Calculated properties

Hf2SnGeO8 (Cmm2, no. 35), point defect Pb_Sn, 1 in 4; optB88-vdW (remark: doubtful: it includes the strain energy of another functional's geometry); substitution energy E_sub: 2.7 eV
AsS2 (C2, no. 5), ultrathin sheet, 3 layers; HSE06+D3; CBM depth below vacuum: 3.3 eV
Hg2SiS4 (I-42m); r2SCAN-L; CBM effective mass: 0.21 mₑ
Ir7Ga (Fm-3m, no. 225), neutral point defect V_Ga, 32-atom cell; OFR2 (remark: doubtful); D(E) averaged from about 0.4 eV below to about 0.4 eV above EF: 0.848 states/eV per atom
Sr3TiFe2O9 (P-3m1); r2SCAN; lattice parameter a: 5.454 Å; cell length c: 6.676 Å
ZnHgIn8Sb8Se2 (Cm, no. 8); N12 (remark: doubtful: it includes the strain energy of another functional's geometry); enthalpy of formation: -0.1 eV/atom
Mg3Ir2RhIn3 (P-62m, no. 189), neutral point defect V_In, 27-atom cell; PBEsol; D(E) averaged from about 0.4 eV below to about 0.4 eV above EF: 0.447 states/eV per atom
LuCuZnAs2 (11-20) (P3m1, no. 156), 8.1 Å film; WC (remark: doubtful: it includes the strain energy of another functional's geometry); specific surface energy: 0.9 J m⁻²
In6AsSb5 (P4mm, no. 99); r2SCAN (remark: doubtful); D(E) averaged from about 0.4 eV below to about 0.4 eV above EF: 0.276 states/eV per atom
ZrSn2S6 (P-31m), sheet, 2 layers; mTASK; CBM effective mass: 0.42 mₑ
MgHfZn (100) (P4/nmm, no. 129), 4.8 Å film; rev-vdW-DF2; D(E) averaged from about 0.2 eV below to about 0.2 eV above EF: 0.380 states/eV per atom
Pb3Sn2HgTe6 (P-1, no. 2); PBEsol; lattice parameter a: 4.460 Å; lattice constant b: 8.912 Å; cell length c: 10.03 Å
CrTi2MoN4 (P3m1), Fe substituting for Cr, 1 in 4; PET-OMat-S (machine-learned potential); substitution energy E_sub: 1.8 eV
Ti2NbPd8 (C2/m, no. 12); r2SCAN; mean atomic volume: 15 Å³ per atom
PtSSe (C2/m, no. 12), ultrathin sheet, 1 layer; r2SCAN+D3(BJ); enthalpy of formation: -0.4 eV/atom
ScTi3AsP (Amm2, no. 38); PBEsol; enthalpy of formation: -1.1 eV/atom
NaAgAlBS4 (C2, no. 5); PBEsol; lattice parameter a: 8.010 Å; lattice constant b: 9.429 Å; cell length c: 5.665 Å; crystallographic density Dx: 3.258 g/cm3; mean nearest-neighbour distance: 2.146 Å; average distance d_avg from Ag to the 4 nearest atoms: 2.613 Å
double perovskite Ba2CoMoO6, point defect Nb_Mo, 1 in 4; PBEsol; substitution energy E_sub: -1.9 eV
Pd5In2Ge (100) (Pbam, no. 55), 5.6 Å film; r2SCAN; mean nearest-neighbour distance: 2.568 Å; vertical distance between the film's topmost and bottommost nuclei: 4.331 Å; shortest interatomic distance: 2.455 Å
V3Zn2N (P4_132, no. 213); HSE06; theoretical HOMO-LUMO gap: 0.087 eV
Na2CrF4 (P21/c), (010) surface, 9.4 Å film; r2SCAN+rVV10; specific surface energy: 0.6 J m⁻²
Ba2CdH6 (I4/mmm, no. 139), neutral point defect Cd_Ba, 36-atom cell; GW (G₀W₀@HSE06); theoretical widest DOS gap near the Fermi level EF: 2.543 eV; theoretical HOMO-LUMO gap: 2.543 eV
Sr6SeTe5 (C2/m, no. 12); GW (G₀W₀@PBEsol); theoretical Eg (direct): 3.316 eV
YCoGe2 (100) (Cmcm, no. 63), 10.2 Å film; SG4; D(E) averaged from about 0.2 eV below to about 0.2 eV above EF: 0.796 states/eV per atom